Calculated properties

Compound & Symmetry & System & Theory & Result \\
\hline
cubic ordered Si0.875Ge0.125 & No. 215 & (001) biaxial strain, ε = -2.4% & r2SCAN & energy relative to the unstrained structure 13.93 meV/atom; avg. in-plane stress (+ = tension) -4.663 GPa \\
monoclinic TiSn3S4Se4 & No. 8 & [100] axis strained uniaxially by +3% & PET-OMAD-S (machine-learned potential) & energy relative to the unstrained structure 3.980 meV/atom; uniaxial normal stress (compression negative) 1.783 GPa \\
AsSbSTe2 & - & free-standing 2D crystal, +2% equibiaxial in-plane strain & MACE-MPA-0 (machine-learned potential) & energy relative to the unstrained structure 5.719 meV/atom; mean in-plane 2D stress (positive = tensile) 1.526 N/m \\
wurtzite MgTe & P63mc & +2.4% biaxial strain in the (0001) plane & PET-MAD-S 1.6 (machine-learned potential) & energy relative to the unstrained structure 7.370 meV/atom; avg. in-plane stress (+ = tension) 1.420 GPa \\